First-principles data

K2HfClBr5 in I4mm was studied in GGA-PBEsol, where its formation energy equals -1.8 eV/atom. HgCsNO3Cl2 in P63/mmc was studied in GGA-PBEsol, where its formation energy equals -1.0 eV/atom. Within GAM, Sc7InN8 in R-3m (remark: doubtful: it includes the strain energy of another functional's geometry) is found to have a formation energy of -1.0 eV/atom. Ta4RuFe3 in P4/mmm was studied in HSE, where its formation energy equals -0.1 eV/atom.